{"compound": "Mn3Li2N3", "space_group": "Pmmn", "method": "r2SCAN meta-GGA", "formation energy [eV/atom]": -0.49}
{"compound": "HgBrCl", "space_group": "Pnma", "method": "r2SCAN+D4", "formation energy [eV/atom]": -0.69}
{"compound": "AuTl2SbSe3", "space_group": "P2_13", "method": "r2SCAN+rVV10", "formation energy [eV/atom]": -0.24}
{"compound": "CdBe4SrAs4", "space_group": "P-3m1", "method": "HSE06 hybrid DFT", "formation energy [eV/atom]": -0.40}